Computed values

According to rMS-RPBEl, KN3 [R-3m] has a directional harmonic mean hole mass ⟨1/mh*⟩⁻¹ of 2.906 m0.
According to rev-vdW-DF2, SnAsS3 [R-3, rhombohedral] (same cell size and shape as SnPS3) has a directional harmonic mean hole mass ⟨1/mh*⟩⁻¹ of 0.726 m0.
According to mBJ, rock-salt ZnO [Fm-3m, cubic] (uniaxial strain ∥ [111]: -1.5%) (remark: doubtful) has a directional harmonic mean hole mass ⟨1/mh*⟩⁻¹ of 0.935 m0. When unstrained ZnO (wurtzite, P63mc) is measured, the hole mass is 0.59 m_e.
According to GAM, AgZnAlSe3 [Cc, monoclinic] has a directional harmonic mean hole mass ⟨1/mh*⟩⁻¹ of 0.986 m0.
At the GGA-PBEsol level, Ba3Sc2Cu2O5S2 [I4/mmm, tetragonal] shows a directional harmonic mean hole mass ⟨1/mh*⟩⁻¹ of 1.099 m0.
At the GGA-PBEsol level, KCuS [Cmcm] shows a directional harmonic mean hole mass ⟨1/mh*⟩⁻¹ of 0.237 m0.
According to SCAN+rVV10, CuIn4AlTe8 [P-42m] has a directional harmonic mean hole mass ⟨1/mh*⟩⁻¹ of 0.220 m0.
According to HSE06, RbNaIrF6 [P312] (remark: doubtful) has a directional harmonic mean hole mass ⟨1/mh*⟩⁻¹ of 9.228 m0.
According to r2SCAN+D3(BJ), AlGaS2Se [Cmc21, orthorhombic] (+0.8% isotropic strain within the (010) plane) has a directional harmonic mean hole mass ⟨1/mh*⟩⁻¹ of 0.756 m0, an energy difference ΔE with respect to the unstrained lattice of 1.310 meV per atom and a mean in-plane stress σ∥ (positive = tensile) of 1.351 GPa.
At the LDA level, Tl2HgSnS4 [C2, monoclinic] shows a directional harmonic mean hole mass ⟨1/mh*⟩⁻¹ of 0.577 m0.
At the r²SCAN level, Cd2HgZnSeTe3 [Pmm2] shows a directional harmonic mean hole mass ⟨1/mh*⟩⁻¹ of 0.165 m0, a Hill shear modulus of 16.47 GPa, a polycrystalline Young's modulus (Hill) of 44.06 GPa, a Poisson's ratio from the Hill-averaged bulk and shear moduli of 0.337 and a longitudinal sound speed in the polycrystalline material of 3.285 km/s.
According to r²SCAN, Li3AsO4 [P-43n, cubic] (biaxially strained by +3% in the (001) plane, cell otherwise fixed) has a directional harmonic mean hole mass ⟨1/mh*⟩⁻¹ of 1.909 m0, a median optical transition energy of 10.66 eV, an energy difference ΔE with respect to the unstrained lattice of 8.704 meV per atom and a mean in-plane stress σ∥ (positive = tensile) of 4.666 GPa.